r2SCAN+rVV10 with PBEsol's Born charges and ε∞ predicts that CaTiO3 in the perovskite structure with 1 H_i and 1 Ti-site In per 8 f.u. (most favorable arrangement found, cell and ions relaxed, space group P1, pseudo-cubic axes with a ≤ b ≤ c, monodomain fixed-strain response at 0 K) (remark: this method missed its lab check; the cell is polar, so this may be a frozen ferroelectric's response; r2SCAN+rVV10 overestimates undoped CaTiO3's permittivity) has an effective dielectric constant along the b axis over a ±1 MV/cm field range of 116, an induced dipole moment per unit volume along b at 1 MV/cm (dielectrically stiffer sense) of 8.27 μC/cm², a Wst (1 MV/cm, E ∥ b, stiffer sense) of 3.31 J/cm³, a P(1 MV/cm) − P(0) along the softer sense of b of 12.14 μC/cm² and a stored energy density at 1 MV/cm along the b axis for the softer field polarity of 4.22 J/cm³.